First-principles data

Calculations on orthorhombic Sc₃O₂N [Immm] with r2SCAN meta-GGA yield a reflectivity at 450 nm of 55 %, a reflectivity at 550 nm of 81 %, a reflectivity at 633 nm of 87 % and a reflectivity at 650 nm of 87 %.
Calculations on CuAgZn [P4/nmm] with r2SCAN meta-GGA yield a reflectivity at 450 nm of 52 %, a reflectivity at 550 nm of 91 %, a reflectivity at 633 nm of 94 % and a reflectivity at 650 nm of 94 %.